DFT results

crystal  case  method  shortest Si-Rh distance from the solute [Å]  Bader charge of solute Si [e]  Voronoi volume of the Si solute [Å³]
Si at the Σ5 (001) twist grain boundary in fcc Rh  most stable site, one solute atom per 0.72 nm²  r2SCAN  2.34  0.86  13.4